DFT results

1. Lu4AsS3 (I4/mmm): DFT (r2SCAN) electrons per atom (filled shells, Lu 5d) 2.3, electrons per atom (filled shells, Lu 4f) 14, band centre from the Fermi level (filled shells, Lu 4f) -6.20 eV, electrons per atom (filled shells, As 4s) 1.4, band centre from the Fermi level (filled shells, As 4s) -12.28 eV, electrons per atom (filled shells, As 4p) 3.9
2. ScMgZrIn (Pmmm): DFT (r2SCAN) electrons per atom (filled shells, In 5p) 2.9, band centre from the Fermi level (filled shells, In 5p) -2.23 eV
3. Ni3RhAs8 (P2/m): DFT (r2SCAN) electrons per atom (filled shells, Ni 3d) 8.7, band centre from the Fermi level (filled shells, Ni 3d) -2.86 eV, electrons per atom (filled shells, Rh 4d) 8.2, band centre from the Fermi level (filled shells, Rh 4d) -3.15 eV, electrons per atom (filled shells, As 4s) 1.7, band centre from the Fermi level (filled shells, As 4s) -11.23 eV
4. MgAl5S8 (F-43m): DFT (r2SCAN) electrons per atom (filled shells, Al 3p) 1.6, electrons per atom (filled shells, S 3p) 4.8, band centre from the Fermi level (filled shells, S 3p) -5.75 eV
5. C28H26N4O8 (P-1): r2SCAN+rVV10 electrons per atom (filled shells, C 2p) 2.7, band centre from the valence band top (filled shells, C 2p) -4.75 eV, electrons per atom (filled shells, H 1s) 0.7, band centre from the valence band top (filled shells, H 1s) -5.54 eV, electrons per atom (filled shells, O 2p) 4.7, band centre from the valence band top (filled shells, O 2p) -3.17 eV
6. KH2PO4 (P2/c): DFT (r2SCAN) electrons per atom (filled shells, O 2p) 5.0, band centre from the valence band top (filled shells, O 2p) -2.85 eV
7. K2BaZn2Se4 (C2/m): r2SCAN+rVV10 electrons per atom (filled shells, Se 4p) 5.3, band centre from the valence band top (filled shells, Se 4p) -1.72 eV
8. K3BiHg2O6 (C2/m): DFT (r2SCAN) electrons per atom (filled shells, Hg 5d) 9.8, band centre from the valence band top (filled shells, Hg 5d) -5.54 eV, electrons per atom (filled shells, O 2p) 5.1, band centre from the valence band top (filled shells, O 2p) -1.84 eV
9. SrCu2As2 (P4/nmm): DFT (r2SCAN) electrons per atom (filled shells, Cu 3d) 9.7, band centre from the Fermi level (filled shells, Cu 3d) -3.11 eV, electrons per atom (filled shells, As 4s) 1.8, band centre from the Fermi level (filled shells, As 4s) -11.13 eV, electrons per atom (filled shells, As 4p) 4.2, band centre from the Fermi level (filled shells, As 4p) -3.36 eV
10. Co3RuAl4 (P4/mmm): DFT (r2SCAN) electrons per atom (filled shells, Co 3d) 8.1, band centre from the Fermi level (filled shells, Co 3d) -1.84 eV, electrons per atom (filled shells, Ru 4d) 7.7, band centre from the Fermi level (filled shells, Ru 4d) -2.30 eV, electrons per atom (filled shells, Al 3p) 2.2, band centre from the Fermi level (filled shells, Al 3p) -4.15 eV
11. La2Si4CN6 (Pnma): DFT (r2SCAN) electrons per atom (filled shells, La 5d) 1.3, band centre from the valence band top (filled shells, La 5d) -2.63 eV, electrons per atom (filled shells, La 4f) 0.2, band centre from the valence band top (filled shells, La 4f) -1.65 eV, electrons per atom (filled shells, Si 3p) 1.3, band centre from the valence band top (filled shells, Si 3p) -4.56 eV
12. Tl4GeCl6 (Cc): r2SCAN+rVV10 electrons per atom (filled shells, Cl 3p) 5.4, band centre from the valence band top (filled shells, Cl 3p) -1.96 eV
13. ordered Cr2Ga0.5Al0.5 (P4/mmm): DFT (r2SCAN) electrons per atom (filled shells, Cr 3d) 5.1, band centre from the Fermi level (filled shells, Cr 3d) -2.59 eV, electrons per atom (filled shells, Ga 4s) 1.1, band centre from the Fermi level (filled shells, Ga 4s) -7.71 eV, electrons per atom (filled shells, Ga 4p) 2.4, band centre from the Fermi level (filled shells, Ga 4p) -3.93 eV
14. Y3Cu2Zn7 (R-3m): DFT (r2SCAN) electrons per atom (filled shells, Y 4d) 2.6, band centre from the Fermi level (filled shells, Y 4d) -1.95 eV, electrons per atom (filled shells, Cu 3d) 9.8, band centre from the Fermi level (filled shells, Cu 3d) -3.13 eV, electrons per atom (filled shells, Zn 3d) 10, band centre from the Fermi level (filled shells, Zn 3d) -7.39 eV
15. Sc5Co2Al4 (Pbam): DFT (r2SCAN) electrons per atom (filled shells, Sc 3d) 1.9, band centre from the Fermi level (filled shells, Sc 3d) -1.67 eV, electrons per atom (filled shells, Co 3d) 7.9, band centre from the Fermi level (filled shells, Co 3d) -1.64 eV, electrons per atom (filled shells, Al 3p) 2.5, band centre from the Fermi level (filled shells, Al 3p) -2.36 eV
16. La6Co13Bi (I4/mcm): DFT (r2SCAN) electrons per atom (filled shells, Bi 6s) 1.6, band centre from the Fermi level (filled shells, Bi 6s) -11.02 eV, electrons per atom (filled shells, Bi 6p) 3.7, band centre from the Fermi level (filled shells, Bi 6p) -2.63 eV
17. NbAuAl (I4mm): DFT (r2SCAN) electrons per atom (filled shells, Nb 4d) 4.4, band centre from the Fermi level (filled shells, Nb 4d) -2.36 eV, electrons per atom (filled shells, Au 5d) 9.6, band centre from the Fermi level (filled shells, Au 5d) -5.84 eV, electrons per atom (filled shells, Al 3p) 2.3, band centre from the Fermi level (filled shells, Al 3p) -4.32 eV
18. Na4PbO4 (P-1): DFT (r2SCAN) electrons per atom (filled shells, Pb 6s) 1.1, band centre from the valence band top (filled shells, Pb 6s) -6.80 eV, electrons per atom (filled shells, Pb 6p) 1.1, band centre from the valence band top (filled shells, Pb 6p) -2.12 eV, electrons per atom (filled shells, O 2p) 5.1, band centre from the valence band top (filled shells, O 2p) -0.88 eV
19. Cs2PtCl4 (P4/mmm): r2SCAN+rVV10 electrons per atom (filled shells, Cs 5p) 6.0, band centre from the valence band top (filled shells, Cs 5p) -7.00 eV, electrons per atom (filled shells, Pt 5d) 8.6, band centre from the valence band top (filled shells, Pt 5d) -1.43 eV, electrons per atom (filled shells, Cl 3p) 5.5, band centre from the valence band top (filled shells, Cl 3p) -2.59 eV
20. Y2Zn5Ga3 (P-4m2): DFT (r2SCAN) electrons per atom (filled shells, Y 4d) 2.5, band centre from the Fermi level (filled shells, Y 4d) -2.15 eV, electrons per atom (filled shells, Zn 3d) 9.9, band centre from the Fermi level (filled shells, Zn 3d) -7.54 eV, electrons per atom (filled shells, Ga 4s) 1.1, band centre from the Fermi level (filled shells, Ga 4s) -7.11 eV
21. Fe3GeC (Cmcm): DFT (r2SCAN) electrons per atom (filled shells, C 2p) 3.4, band centre from the Fermi level (filled shells, C 2p) -5.83 eV
22. YRuB (P-6m2): DFT (r2SCAN) electrons per atom (filled shells, Y 4d) 1.8, band centre from the Fermi level (filled shells, Y 4d) -2.71 eV, electrons per atom (filled shells, Ru 4d) 7.4, band centre from the Fermi level (filled shells, Ru 4d) -2.73 eV, electrons per atom (filled shells, B 2p) 2.4, band centre from the Fermi level (filled shells, B 2p) -3.37 eV
23. C17H15ClO2S (P-1): r2SCAN+rVV10 electrons per atom (filled shells, C 2p) 2.8, band centre from the valence band top (filled shells, C 2p) -4.74 eV, electrons per atom (filled shells, H 1s) 0.7, band centre from the valence band top (filled shells, H 1s) -5.19 eV, electrons per atom (filled shells, O 2p) 4.4, band centre from the valence band top (filled shells, O 2p) -3.92 eV
24. Sr3Cu4Zn7 (C2/m): DFT (r2SCAN) electrons per atom (filled shells, Cu 3d) 9.8, band centre from the Fermi level (filled shells, Cu 3d) -3.12 eV, electrons per atom (filled shells, Zn 3d) 10, band centre from the Fermi level (filled shells, Zn 3d) -7.46 eV
25. Zr2GaP (P2_1/m): DFT (r2SCAN) electrons per atom (filled shells, P 3p) 3.5, band centre from the Fermi level (filled shells, P 3p) -4.78 eV
26. Bi2SF4 (P4_2/mnm): DFT (r2SCAN) electrons per atom (filled shells, Bi 6s) 1.9, band centre from the valence band top (filled shells, Bi 6s) -8.93 eV, electrons per atom (filled shells, Bi 6p) 1.2, band centre from the valence band top (filled shells, Bi 6p) -4.33 eV, electrons per atom (filled shells, S 3p) 4.7, band centre from the valence band top (filled shells, S 3p) -1.50 eV
27. ScAlO3 perovskite (Pnma): DFT (r2SCAN) electrons per atom (filled shells, Sc 3d) 1.2, band centre from the valence band top (filled shells, Sc 3d) -2.58 eV, electrons per atom (filled shells, Al 3p) 0.7, band centre from the valence band top (filled shells, Al 3p) -3.88 eV, electrons per atom (filled shells, O 2p) 5.1, band centre from the valence band top (filled shells, O 2p) -2.30 eV
28. Ca3LaSn12 (P4/mmm): DFT (r2SCAN) electrons per atom (filled shells, La 5d) 2.4, band centre from the Fermi level (filled shells, La 5d) -2.93 eV, electrons per atom (filled shells, La 4f) 0.2, band centre from the Fermi level (filled shells, La 4f) -1.34 eV, electrons per atom (filled shells, Sn 5s) 1.6, band centre from the Fermi level (filled shells, Sn 5s) -6.98 eV
29. Y8FeGa2 (C2/m): DFT (r2SCAN) electrons per atom (filled shells, Y 4d) 2.1, band centre from the Fermi level (filled shells, Y 4d) -1.32 eV, electrons per atom (filled shells, Fe 3d) 6.7, band centre from the Fermi level (filled shells, Fe 3d) -2.26 eV, electrons per atom (filled shells, Ga 4s) 1.2, band centre from the Fermi level (filled shells, Ga 4s) -6.40 eV
30. CsRb2SrCl5 (Immm): r2SCAN+rVV10 electrons per atom (filled shells, Cs 5p) 6.0, band centre from the valence band top (filled shells, Cs 5p) -6.54 eV, electrons per atom (filled shells, Rb 4p) 6.0, band centre from the valence band top (filled shells, Rb 4p) -8.65 eV, electrons per atom (filled shells, Cl 3p) 5.8, band centre from the valence band top (filled shells, Cl 3p) -0.85 eV
31. LaScCu3 (Cmcm): DFT (r2SCAN) electrons per atom (filled shells, La 5d) 2.5, band centre from the Fermi level (filled shells, La 5d) -2.34 eV, electrons per atom (filled shells, La 4f) 0.2, band centre from the Fermi level (filled shells, La 4f) -1.92 eV, electrons per atom (filled shells, Sc 3d) 1.8, band centre from the Fermi level (filled shells, Sc 3d) -1.64 eV
32. KTlBa2I6 (R3): r2SCAN+rVV10 electrons per atom (filled shells, K 3p) 6.0, band centre from the valence band top (filled shells, K 3p) -12.70 eV, electrons per atom (filled shells, Tl 6s) 2.0, band centre from the valence band top (filled shells, Tl 6s) -3.56 eV, electrons per atom (filled shells, Tl 6p) 0.9, electrons per atom (filled shells, Ba 5p) 6.0